Computed values

When a substitutional Bi impurity at the Te site (BiTe) (site 3 of 3) in Rb2TeS in No. 143 (1-in-9 replacement) is calculated with HSEsol (remark: doubtful), the theoretical largest gap near E_F is 0.811 eV.